interstitial oxygen in amorphous gallium zinc oxide (Ga:Zn = 2:1), at a site where it rests at charge 0 as a peroxide ion, with O bonded to Ga at 1.89 Å, Ga at 2.00 Å, Zn at 2.45 Å, and O bonded to Zn at 1.97 Å, Ga at 2.07 Å, Fermi level at the conduction band minimum, against ½O2 by r²SCAN (remark: a learned potential made the glass; not checked against measurements, and a related check on crystals missed; one site in one model) -> energy required to form the defect in charge state 0 0.93 eV, energy required to form the defect in charge state -2 -1.44 eV